{"formula": "Cd₃HgZn₂S₆", "sg": "Cm", "xc": "LAK", "remark": "doubtful: it includes the strain energy of another functional's geometry", "formation energy [eV/atom]": -0.82}